First-principles data

When Al1 O6 Sc1 Zn3 in R3m is calculated with r²SCAN (remark: signs depend on the cell's orientation), the second-order NLO tensor element d31 is 0.94 pm/V, the second-order NLO tensor element d22 is 0.13 pm/V and the second-order NLO tensor element d33 is 0.02 pm/V.